Simulation summary

We ran PBEsol on PdSc3Ge3 (#12) and found that its formation energy is -0.93 eV/atom.
We ran PBEsol on W3Ta2 (#123) and found that its formation energy is -0.10 eV/atom.
When wurtzite-derived Mg2SbN3 is calculated with PBEsol, the formation energy is -0.44 eV/atom.
We ran r2SCAN+SOC on AlPt5 (#12) (remark: doubtful: it includes the strain energy of another functional's geometry) and found that its formation energy is -0.43 eV/atom.
We ran LAK on GaSrSiH (#156) (remark: doubtful: it includes the strain energy of another functional's geometry) and found that its formation energy is -0.46 eV/atom.
We ran PBEsol+D3 on In4CuLiAs2S4 (#31) (remark: doubtful: it includes the strain energy of another functional's geometry) and found that its formation energy is -0.58 eV/atom.
When YB2C2 (#140) is calculated with WC (remark: doubtful: it includes the strain energy of another functional's geometry), the formation energy is -0.51 eV/atom.
We ran SevenNet-l3i5 (machine-learned potential) on MnCuSrSe3 (#11) and found that its formation energy is -0.88 eV/atom.
We ran r2SCAN on SnSr3Ge2F18 (#71) and found that its formation energy is -3.31 eV/atom.
When MnHf2O3 (#190) is calculated with r2SCAN+rVV10, the formation energy is -2.49 eV/atom.
We ran r2SCAN on Bi4Y3Ca (#13) and found that its formation energy is -1.06 eV/atom.
When Ag3K3As2 (#166) is calculated with r2SCAN, the formation energy is -0.45 eV/atom.
We ran rVV10 on SrBaSI2 (#1) and found that its formation energy is -2.15 eV/atom.
We ran MACE-MPA-0 (machine-learned potential) on Hg3BeS4 (#215) and found that its formation energy is -0.32 eV/atom.
In experiments on SrSiO3 (C2/c), the formation enthalpy is -1633.9 kJ/mol (298 K). We ran SevenNet-l3i5 (machine-learned potential) on δ′-SrSiO3 and found that its formation energy is -2.99 eV/atom.
When Co2Hf3Si2Ge (#36) is calculated with SevenNet-0 (machine-learned potential), the formation energy is -0.80 eV/atom.